the gas-phase dissociative electron attachment e⁻ + LaI2(OH) → LaI(OH)⁻ + I | ωB97M-V//ωB97X-D3(BJ) (remark: not checked against measurements) | thermochemical reaction threshold ΔE(0 K): 2.92 eV
tetragonal Be$_4$B (tetraberyllium boride) (space group P4/nmm, no. 129), r2SCAN-relaxed structure | HSE06 + Boltzmann transport with a constant relaxation time (remark: the same calculation in r2SCAN missed its lab check on Hall coefficients for a constant mean free path; so anisotropic that a polycrystal's value can lie far from the mean) | ordinary low-field Hall coefficient R$_H$ for B ∥ a at 295 K (negative for electrons): 0.542 ×10⁻¹⁰ m³/C | 295 K low-field ordinary Hall coefficient (B along c, electrons negative, holes positive): -1.04 ×10⁻¹⁰ m³/C | direction-averaged initial slope dρ_H/dB of the ordinary Hall resistivity at 295 K (negative if electron-like): 0.014 ×10⁻¹⁰ m³/C